Simulation summary

ZnSnSbP in I212121, at 600 K by r²SCAN+rVV10 -> κ<sub>lat</sub> 5.6 W m⁻¹ K⁻¹, phonon thermal conductivity of the isotopically pure crystal 5.7 W m⁻¹ K⁻¹, polycrystalline lattice thermal conductivity (100 nm grain size) 3.1 W m⁻¹ K⁻¹, lattice thermal diffusivity (D<sub>lat</sub>) 3.6 mm²/s, volumetric heat capacity at constant volume 1.54 MJ/(m³ K), anharmonic phonon linewidth as a percentage of phonon frequency (weighted by heat capacity) 1.8